Computed values

compound & case & functional & remark & computed mean energy of the second-lowest majority-spin Mo d level in the gap (above the valence band edge) [eV] & computed bottom of the second-lowest majority-spin Mo d level in the gap (above the valence band edge) [eV] & computed top of the second-lowest majority-spin Mo d level in the gap (above the valence band edge) [eV] & filling of the second-lowest majority-spin Mo d level in the gap [%] & share on Mo of the second-lowest majority-spin Mo d level in the gap [%] \\
\hline
β-Ga2O3 (C2/m) with Mo on 1.67% of the Ga sites (6.3×10²⁰ cm⁻³) & periodic array of neutral dopants, site beside 6 O, at the undoped r2SCAN lattice, no spin-orbit coupling & TASK on r2SCAN geometries & not checked against measurements & 2.84 & 2.83 & 2.85 & 100 & 79 \\
β-Ga2O3 (C2/m) with Mo on 2.5% of the Ga sites (9.5×10²⁰ cm⁻³) & periodic array of neutral dopants, site beside 6 O, at the undoped r2SCAN lattice, no spin-orbit coupling & LAK on r2SCAN geometries & not checked against measurements & 2.57 & 2.53 & 2.61 & 100 & 79 \\